DFT results

An O atom (bonded to 1 In and 2 Ga; 2.96 Å from the defect) at an O vacancy holding two H (charge +2; as one H on metal and a hydroxyl; the missing O was bonded to 2 In and 1 Ga; nearest metals Ga at 1.8 Å, In at 2.1 Å, In at 3.0 Å, Ga at 3.7 Å and Ga at 3.7 Å) in InGaZnO4 with an amorphous structure was studied in r2SCAN meta-GGA (remark: not checked against measurements; a learned potential made the glass; without the cell's charged background, about 0.2 eV higher per unit of positive charge; with the core hole its sign may differ), where its initial-state ΔBE(O 1s) vs. the O mean in the defect-free film equals 0.11 eV and its initial-state chemical shift of the O 1s XPS binding energy from the same atom's defect-free value equals 0.11 eV.